First-principles data

Na4Li7Cu3SiTe9 (C2221) by DFT (r2SCAN) → shear modulus 17 GPa, Young's modulus 42 GPa
ordered Sn$_{0.8}$Ge$_{0.2}$ (Imma), (114)-oriented surface by DFT (r2SCAN) → surface energy 0.71 J/m²
Ga$_{3}$S$_{7}$ (Pc) by r²SCAN+rVV10 → volume 23.1 Å³ per atom
TaRhZn (I4mm) by DFT (r2SCAN) → volume 15.0 Å³ per atom
zinc-blende BeS (F-43m) by diffusion Monte Carlo on cohesion (with LDA's fixed nodes, against r²SCAN) → correction by diffusion Monte Carlo to the cohesive energy -0.18 eV per atom
Li3Al3H4 (R-3m), no spin by r²SCAN+rVV10 → density 1.71 g/cm³, cohesive energy 2.77 eV/atom, states at Fermi level 0.253 per eV per atom
CuMg2InSe4 (Cm) by r²SCAN+rVV10 → volume 25.1 Å³ per atom
Nb2MnB2 (P4/mbm) by DFT (r2SCAN) → density 7.57 g/cm³, energy above competing phases 45 meV/atom, cohesive energy 6.33 eV/atom, states at Fermi level 0.60 per eV per atom